Computed values

We ran LAK + Boltzmann transport with a constant mean free path on LuPtGa in Pnma (r2SCAN structure, axes b < a < c) (remark: the same calculation in r2SCAN missed its lab check; a component's sign depends on the scattering that is assumed; so anisotropic that a polycrystal's value can lie far from the mean) and found that its low-field ordinary Hall constant at 295 K for a field applied along the a direction (positive if hole-like) is 2.83 ×10⁻¹⁰ m³/C, its ordinary RH at 295 K (H ∥ b, low-field limit, negative if electron-like) is -0.054 ×10⁻¹⁰ m³/C, its ordinary part of the weak-field Hall coefficient at 295 K for H//c (RH < 0 if electron-like) is -0.724 ×10⁻¹⁰ m³/C and its direction-averaged ordinary low-field Hall coefficient RH at 295 K (negative for electrons) is 0.686 ×10⁻¹⁰ m³/C. When the band of the rock of CH3 bonded to N (mixed with the rock of CH3 bonded to C; the higher in wavenumber of 2 such; 3 modes per cell) at the reacting site after the step O-H* + Hf(NEtMe)4 → O-Hf(NEtMe)3* + HNEtMe on fully passivated Si(100)-2×1 with one OH on each dimer atom along one side of the row and one H on each along the other (cell area 1.2 nm²) is calculated with PBEsol (remark: not checked against measurements; the product may have lower forms), the infrared intensity per cell for polarization perpendicular to the surface is 26 km/mol. When amorphous 5:1:6 indium-gallium-zinc oxide (pristine structure) is calculated with LAK on r2SCAN geometries (remark: such values missed their lab check, which had only other elements; a learned potential made the glass), the site- and sample-averaged magnitude of the quadrupolar coupling C_Q for ¹¹⁵In (4 quenched samples) is 196 MHz, the ¹¹⁵In NMR quadrupolar coupling C_Q (mean absolute value, minimum over 4 melt-quench models) is 181 MHz, the mean absolute C_Q(¹¹⁵In), max. of 4 quenched samples is 218 MHz and the scatter (1σ) of the mean size of the quadrupole coupling C_Q of ¹¹⁵In (over 4 quenched samples) is 17 MHz. We ran RPBE//rev-vdW-DF2 on the reaction AlFI* → AlI* + F* on Al/Ir-terminated IrAl(110) (remark: this method puts whole depositions too far uphill) and found that its reaction energy with each species adsorbed separately is 0.66 eV. When the gas-phase dissociative electron attachment e⁻ + SiMe2Cl → SiMe2 + Cl⁻ is calculated with PBE0-D3(BJ)//ωB97X-D3(BJ) (remark: not checked against measurements), the thermochemical threshold Eth(0 K) is 0.45 eV. When the gas-phase dissociative electron attachment e⁻ + nPrCOOH → nPr + HOCO⁻ (parent molecule: butyric acid) is calculated with B2GP-PLYP-D3(BJ)//ωB97X-D3(BJ) (remark: not checked against measurements), the thermochemical threshold Eth(0 K) is 2.53 eV. When solid Hf(C8H14NO2)2(OiPr)2 (C8H14NO2 has SMILES CCN(CC)C(=O)C=C(C)[O-]) (molecular solid in P21/c, primitive cell of 4 formula units, assumed to pack like the corresponding zirconium compound) is calculated with r2SCAN+rVV10//rev-vdW-DF2 (remark: the same calculation in rev-vdW-DF2 missed its lab check on differences between like compounds), the static-lattice sublimation energy is 191.1 kJ/mol and the estimated sublimation enthalpy ΔH_sub at 298 K (static ΔE_sub − 2RT) is 186.2 kJ/mol. We ran r2SCAN+rVV10 on an inhibitor layer of (dimethylamino)trimethylsilane (bound by SiMe3(NMe2) → SiC5H14N* + ½ H2) on bare Mo(110) surface (inhibitor coverage 0.7 nm⁻² (molecules), 1.54 nm² cell) and found that its mean d_Si-Mo at the adsorbate-surface interface is 3.17 Å, its mean d_C-Mo at the adsorbate-surface interface is 2.38 Å, its mean d_N-Mo at the adsorbate-surface interface is 2.38 Å, its Bader charge of the largest adsorbed moiety of a molecule, averaged over the molecules is -0.61 e and its change in surface dipole moment per simulation cell from the uninhibited surface (positive when its positive end faces outward) is 0.82 e Å. We ran RPBE on trivalent Si center back-bonded to two Si atoms and one O atom near the interface of Si(001)/SiO2/HfO2 (0.5 Å into the Si from interface 4, the lower (001) face of Si against SiO2, total charge 0, reaction: Si-H + NH3 → Si-NH2 + H2) (remark: one path at one site in one model; not checked against measurements) and found that its Ea,fwd is 2.50 eV. When the elementary step SiH2I* + * → SiH2* + I* on C54-TiSi2(111) with Si termination is calculated with optB88-vdW//rev-vdW-DF2 (remark: the same calculation in rev-vdW-DF2 missed its lab check), the ETS − EIS, with the adsorbed reactant as initial state is 0.07 eV. We ran one-shot HSE06 on r2SCAN+rVV10 orbitals and geometries on an unsupported 4-cation-layer ZrO2 (100) slab cleaved from the tetragonal P42/nmc phase (3.6 x 3.6 x 5.2 Å reference cell for hkl, uncovered surfaces) (remark: not checked against measurements) and found that its energy of the parent bulk crystal relative to the bulk monoclinic (P21/c) phase is 96.6 meV per cation. When gaseous C6HF5⁺ (doublet, cation of: pentafluorobenzene) is calculated with ωB97X-D3(BJ), the shortest C–F bond distance is 1.294 Å, the longest C–F bond distance is 1.309 Å, the shortest bond distance r(C–C) is 1.378 Å, the longest bond distance R(C–C) is 1.450 Å and the C-H bond distance is 1.083 Å. When the etch step *Al + *OH + HF(g) + NH3(g) → *Al-F + H2O(g) + NH3(g) (HF turning OH into H2O, with NH3 as the proton's relay) on hydroxylated α-Al2O3(0001) surface (15.3 bridging OH/nm²) (1.37 nm² surface cell) is calculated with transition-state theory on HSE06-D3(BJ)//r2SCAN+rVV10 (remark: not checked against measurements; a lower path may exist; a surface atom is also pulled from its site; the products lie above the transition state), the log10 of the rate constant (s⁻¹) from the adsorbed state at 25 °C is -18.6, the log10 of the rate constant (s⁻¹) from the adsorbed state at 250 °C is -5.7 and the log10 of the rate constant (s⁻¹) from the adsorbed state at 600 °C is 1.1. We ran ωB97M-V/SMD//B3LYP-D4 on the aqueous oxidation of the Si-H bond of Si(SiH3)3-H (a cluster model of silicon) by H2O2 with NH3 (3 additional explicit water molecules, 1 M preassociated etchant, stepwise oxidation) (remark: this method missed its lab check) and found that its Gibbs free energy of the reactant complex relative to the separated reactants at 25 °C is 33.1 kJ/mol, its Gibbs free energy of the first transition state (Si-O bond formation) relative to the separated reactants at 25 °C is 68.6 kJ/mol, its Gibbs energy of the addition intermediate at 25 °C measured from the isolated reactants is 57.3 kJ/mol and its free energy of the product complex with respect to the isolated reactants at 25 °C is -376.2 kJ/mol. When the reaction of [PH(O)2F]⁻ with H2O in water to give [PH(O)2(OH)]⁻ and HF (1 M in pure H2O, no dissociation, no explicit solvent waters) is calculated with PBE0-D3(BJ)/SMD//B3LYP-D4 (remark: checked against only a few measurements; the continuum hydrates HF too weakly), the reaction free energy at 25 °C is 28.6 kJ/mol. When an O atom (bonded to 1 In and 3 Zn; to 1 In and 2 Zn without the defect; 3.38 Å from the defect) at an O vacancy (charge 0; the missing O was bonded to 1 In and 3 Zn; nearest metals Zn at 1.8 Å, Zn at 1.8 Å, Zn at 1.8 Å, In at 2.2 Å and Zn at 3.1 Å) in amorphous In-Zn oxide (In:Zn = 1:3) is calculated with HSE06 on r2SCAN geometries (remark: such values missed their lab check; a learned potential made the glass; includes a lasting rearrangement of the glass), the ¹⁷O NMR quadrupolar coupling parameter C_Q is 1.77 MHz. When the reaction AlH2(Me-amd)* → AlH(Me-amd)* + H* on Ru(0001) (Me-amd: N,N'-dimethylacetamidinate) is calculated with harmonic transition-state theory on rev-vdW-DF2 (remark: this method missed its lab check on barriers), the 200 °C forward rate constant, log10(k/s⁻¹) is 13.0, the 300 °C forward rate constant, log10(k/s⁻¹) is 13.1, the 400 °C forward rate constant, log10(k/s⁻¹) is 13.1, the log10 of the backward rate constant in site⁻¹ s⁻¹ at 300 °C and unit coverages is 12.4 and the log10 of the probability of reaction per surface impingement from the gas at 300 °C is 0.0. We ran r2SCAN+rVV10 on a shorted capacitor of polar (Pca21) Hf0.5Zr0.5O2 (001) between Si-ended MoSi2(001) electrodes (8 cation planes thick, ordered alloy, tetragonal MoSi2 strained to fit the film, abrupt single-domain model, polarization counted from cubic fluorite) (remark: not checked against measurements) and found that its out-of-plane polarisation at the film centre normalised to the bulk value is 116 %. We ran r2SCAN with semicore states on an O atom (bonded to 1 Ga and 3 Zn at 1.87 to 2.43 Å) in amorphous 1:3:2 indium-gallium-zinc oxide (melt-quench model no. 7, without defects) (remark: such values missed their lab check; a learned potential made the glass) and found that its ¹⁷O NMR quadrupolar coupling parameter C_Q is 2.93 MHz. When the gas-phase dissociative ionization e⁻ + Ta(NtBu)(NEt2) → Ta(NtBu)⁺ + NEt2 + 2 e⁻ is calculated with ωB97M-V//ωB97X-D3(BJ) (remark: not checked against measurements; a ground state's spin is unsure; spin-contaminated), the thermochemical threshold Eth(0 K) is 10.55 eV. When an O atom (in O3Ru; bonded to Ru, and to 2 Ni of the surface) of reacted RuO4 (split into O3Ru (on Ni and Si) and O (on Si)) on bare NiSi(010), in the setting Pnma, whose b is the shortest axis (coverage 0.89 per nm²) is calculated with r2SCAN+rVV10 (remark: the thin slab distorts; the surface is metastable, as it has a lower form; other products may be lower), the interatomic distance between bonded O and Ru atoms is 1.94 Å, the shortest O–Ni bond length to the surface is 1.82 Å, the largest O(adsorbate)–Ni(surface) bond distance is 1.90 Å and the height relative to the topmost heavy atom of the surface before adsorption is 1.4 Å. We ran optB88-vdW//r2SCAN+rVV10 on the reaction [C2H6N]* + Mo(PhEt)2 → [C2H6N]Mo(PhEt)* + PhEt (Mo(PhEt)2 = bis(ethylbenzene)molybdenum) at a full inhibitor layer of bis(dimethylamino)dimethylsilane (bound by SiMe2(NMe2)2 → SiC4H12N* + C2H6N*; 1.1 per nm²) on bare TiN(100) (1.78 nm² cell) (remark: not checked against measurements; a structure isn't fully relaxed; from a constrained structure, not a true saddle; the true top may be higher) and found that its saddle-point energy relative to the isolated reactants is 1.20 eV. When an adlayer of atomic O on Si-terminated MnP-type RhSi(011) (axes b < a < c) (1.58 nm² cell) is calculated with r2SCAN+rVV10//rev-vdW-DF2 (remark: not checked against measurements; the surface itself rearranges; at best metastable in rev-vdW-DF2; lies above a mixture of thinner and denser layers in rev-vdW-DF2; may be far too high, as forms that rebuild the surface were set aside), the average formation energy per adsorbate at a coverage of 12.6 nm⁻², relative to gas-phase O2 is -2.59 eV. We ran r2SCAN+rVV10 on polar orthorhombic (Pca21) Hf0.5Zr0.5O2 with C on 6.25% of the cation sites (stress-free, one quasi-random Hf15Zr15C2O64 cell, single domain, axis 1 the long one and 3 along the polarization as counted from fluorite) (remark: not checked against measurements) and found that its piezoelectric coefficient d33 is -0.6 pm/V, its piezoelectric coefficient d31 is -2.5 pm/V, its piezoelectric coefficient d32 is -2.1 pm/V, its piezoelectric coefficient d15 is -2.5 pm/V, its piezoelectric coefficient d24 is 6.5 pm/V and its piezoelectric strain coefficient d33,f of a laterally clamped film, along c is -2.10 pm/V. We ran r2SCAN+rVV10 on one Ti atom on free-standing graphene with a divacancy whose 4 rim atoms are each terminated by one H (at its adsorption site) (remark: this method missed its lab check) and found that its out-of-plane distance from the center plane of the sheet is 0.61 Å. When the gas-phase dissociation SnF4(C2H4) → SnF4 + C2H4 is calculated with ωB97M-V//ωB97X-D3(BJ) (remark: not checked against measurements), the BDE(0 K) is 0.36 eV. We ran HSE06 on r2SCAN geometries on an O atom (bonded to 1 In, 1 Ga and 1 Zn; 2.85 Å from the defect) at an O vacancy holding one H (charge +1; as H on metal; the missing O was bonded to 3 In and 1 Ga; nearest metals In at 2.1 Å, In at 2.2 Å, Ga at 2.3 Å, In at 2.3 Å and Ga at 3.3 Å) in am-InGaZnO4 (remark: such values missed their lab check; a learned potential made the glass) and found that its ¹⁷O NMR quadrupolar coupling parameter C_Q is 5.96 MHz. When In–As bond cleavage in In(OH)2(H2O)-AsH2 (a cluster model of InAs) by HF in aqueous solution (3 added explicit waters, c(etchant) = 1 mol/L, via initial addition of the new group to the metal) is calculated with LC-ωPBE-D3(BJ)/SMD//B3LYP-D4 (remark: this method missed its lab check; no saddle was found, so a constrained structure stands in for it; includes the metal's uptake of water; the metal may hold too few waters), the Gibbs free energy of the first transition state (In-F bond formation) relative to the separated reactants at 25 °C is 15.3 kJ/mol. When the reaction HF* + O* → OH* + F* on Al-terminated θ-CuAl2(001) is calculated with optB88-vdW//rev-vdW-DF2 (remark: not checked against measurements), the reaction energy with each species adsorbed separately is -0.96 eV. We ran rev-vdW-DF2 on Ge_Ta defect at a depth of 3.7 Å in N-terminated ε-TaN(10-11) (remark: metastable, as a structure with a displaced host atom lies lower) and found that its perpendicular height of germanium measured from the outermost atoms of the clean surface is -3.65 Å, its off-site relaxation distance of germanium is 0.12 Å, its shortest Ge–N distance is 2.17 Å, its Bader net atomic charge Q(Ge) is 0.88 e and its maximum displacement of the host atoms is 0.49 Å. We ran optB88-vdW//rev-vdW-DF2 on the CH2NCH* + O* → CH2NC* + OH* step on the (111) surface of Cu (remark: the same calculation in rev-vdW-DF2 missed its lab check) and found that its transition-state energy relative to the separately adsorbed reactants is 0.63 eV. We ran r2SCAN-D4//ωB97X-D3(BJ) on gaseous TeS2 (name: tellurium disulfide) (remark: not checked against measurements) and found that its ionization energy without geometry relaxation is 9.29 eV, its adiabatic ionization energy (rearranged cation) is 8.51 eV, its vertical EA is 2.45 eV and its first VDE of the corresponding monoanion is 2.63 eV.